Simulation summary

- hexagonal perovskite RbCoCl3 in P63/mmc, (11-20) surface, 6.9 Å film: HSE (remark: doubtful: the reference from which the result counts may be unsound) surface energy per unit area 0.11 J/m²
- MgAu2Sn in Fm-3m, (110) surface, 4.8 Å film: MACE-MPA-0 (machine-learned potential) surface energy per unit area 0.42 J/m²
- K2MgCoH6(11-20) slab in P-3m1, #164, 11.5 Å film: SG4 (remark: doubtful: it includes the strain energy of another functional's geometry) surface energy per unit area 0.25 J/m²
- Ni5Ga2Si in I4/mmm, (100) surface, 7.3 Å film: GGA-PBEsol surface energy per unit area 1.81 J/m²
- Y2Pd2In(1 0 0) slab in P4/mbm, #127, 3.8 Å film: MS-B86bl (remark: doubtful: it includes the strain energy of another functional's geometry) surface energy per unit area 1.30 J/m²
- BaSrMgAs2(1 0 0) slab in Cmc21, #36, 9.0 Å film: r²SCAN surface energy per unit area 0.88 J/m²
- KBiS2 in P-3m1, (10-10) surface, 7.0 Å film: MS1 (remark: doubtful: it includes the strain energy of another functional's geometry) surface energy per unit area 0.26 J/m²
- Y2SnTe4(0 0 1) slab in C2/m, #12, 20.3 Å film: PET-MAD-S 1.6 (machine-learned potential) surface energy per unit area 0.89 J/m²
- Cr2Pd2C(10-11) slab in R-3m, #166, 4.8 Å film: r2SCAN+rVV10 (remark: doubtful: it includes the strain energy of another functional's geometry) surface energy per unit area 1.99 J/m²
- MnAgZn(1 0 0) slab in P4/nmm, #129, 4.2 Å film: GGA-PBEsol (remark: doubtful: the cell's symmetry or starting geometry may have kept it from a lower structure) surface energy per unit area 1.85 J/m²
- ordered HfSb0.25As0.25P0.5(11-20) slab in P-6m2, #187, 5.6 Å film: PET-OMAD-S (machine-learned potential) surface energy per unit area 1.76 J/m²
- BaMnP(1 0 0) slab in P4/nmm, #129, 9.4 Å film: GGA-PBEsol surface energy per unit area 1.04 J/m²
- ordered AlP0.4Sb0.6(1 0 0) slab in Imm2, #44, 6.2 Å film: MACE-MPA-0 (machine-learned potential) surface energy per unit area 0.53 J/m²
- Fr2ScInCl6(1 1 0) slab in Fm-3m, #225, 7.7 Å film: GGA-PBEsol surface energy per unit area 0.10 J/m²
- Ra2LuMoO6(1 1 0) slab in Fm-3m, #225, 8.9 Å film: HSE (remark: doubtful: it includes the strain energy of another functional's geometry) surface energy per unit area 1.07 J/m²
- AgAl3(1 0 0) slab in P4/nmm, #129, 7.2 Å film: GGA-PBEsol surface energy per unit area 1.10 J/m²